First-principles data

Task: estimate the SevenNet-0 (machine-learned potential) result for B2TaNbO8 (I-4m2) (1 + 1 superlattice).
Answer: mean atomic volume 9 Å³/atom

Q: What does MS2 give for Hf5Nb (Cm)?
A: The electronic density of states near the Fermi level (within about 0.4 eV) is 1.096 states/eV per atom.

Task: estimate the PET-OMat-S (machine-learned potential) result for Mn2CuCoSn2 (P-6m2).
Answer: formation energy 0.0 eV/atom

Q: What does SevenNet-l3i5 (machine-learned potential) give for hafnium zirconium nitride (HfZrN) (No. 113) (m/n superlattice, m = 2, n = 2)?
A: The bulk modulus B0 is 171 GPa.

Q: What does SevenNet-l3i5 (machine-learned potential) give for ordered ZnSe0.5Te0.25S0.25 (No. 6) (m/n superlattice, m = 2, n = 2)?
A: The formation energy is -0.6 eV/atom.

Task: estimate the MACE-MPA-0 (machine-learned potential) result for MgCdSi2As2P2 (P-4) (2 + 2 superlattice).
Answer: formation energy -0.3 eV/atom

Task: estimate the HSE06@PBE result for ordered RbLiSe0.5S0.5 (No. 25) (m/n superlattice, m = 3, n = 3).
Answer: computed bandgap energy 3.4 eV

Task: estimate the SCAN result for Ga2V4PN (No. 187) (m/n superlattice, m = 2, n = 2) (remark: doubtful: it includes the strain energy of another functional's geometry).
Answer: formation energy -0.6 eV/atom

Task: estimate the PBE result for a two-dimensional (2D) nanosheet of HfSeTe (bilayer, 0° twist, Te atop Se) (remark: doubtful).
Answer: work function Φ 4.9 eV

Q: What does LDA give for PbGeSn2S2Se2 (No. 123) (m/n superlattice, m = 3, n = 3)?
A: The crystallographic density Dx is 6.462 g/cm^3, the nearest-neighbor distance averaged over all atoms is 2.783 Å, the unit-cell parameter a is 4.069 Å, the lattice constant c is 34.42 Å, the mean bond length at the Pb site for 6-fold coordination is 2.914 Å and the mean bond length at the Ge site for 6-fold coordination is 2.836 Å.

Task: estimate the PET-OMAD-S (machine-learned potential) result for ordered HgTe0.25S0.25Se0.5 (No. 156) (m/n superlattice, m = 1, n = 1).
Answer: polycrystalline shear modulus in the Voigt-Reuss-Hill approximation 12.51 GPa, Hill-averaged Young's modulus 34.51 GPa, elastic modulus C11 62.72 GPa, elastic modulus C12 41.51 GPa, elastic modulus C13 35.45 GPa and elastic modulus C33 80.07 GPa

Q: What does LDA give for a two-dimensional (2D) nanosheet of ordered PtS0.5Te0.5 (bilayer, 0° twist, S atop Pt) (remark: doubtful)?
A: The work function Φ is 4.8 eV.

Task: estimate the SevenNet-l3i5 (machine-learned potential) result for the Na-Zn-Al compound Na6ZnAl2 (No. 12).
Answer: bulk modulus B0 18 GPa

Task: estimate the LDA result for a two-dimensional (2D) nanosheet of MoSTe.
Answer: computed bandgap energy 1.1 eV

Q: What does SevenNet-0 (machine-learned potential) give for cadmium aluminum gallium sulfide (CdAlGaS4) (No. 3) (m/n superlattice, m = 2, n = 2)?
A: The mean atomic volume is 24 Å³/atom.

Task: estimate the PBE result for NiCuAl (I4mm).
Answer: formation energy -0.3 eV/atom